Simulation summary

| Compound | Symmetry | Theory | Result |
|---|---|---|---|
| Cu7Ge2 | P-62m | r2SCAN meta-GGA | bulk modulus 138 GPa |
| ordered CoGa0.25Al0.75 | Im-3m | r2SCAN meta-GGA | net spin moment 0.00 Bohr magnetons per atom |
| (0 1 0) CdAlSiAs3 surface | Cc | r2SCAN meta-GGA | γ_surf 0.59 J m⁻² |
| CaNiIn2 | Cmcm | r2SCAN meta-GGA | bulk modulus 64 GPa |